Mg4Ag15Al (P4/mmm, #123)
functional: DFT (r2SCAN)
(ρλ)_max (worst transport axis): 10.6 ×10⁻¹⁶ Ω m²

K2Y2ZrSe6 (C2/m, #12)
functional: r2SCAN+rVV10
computed direct band gap: 2.22 eV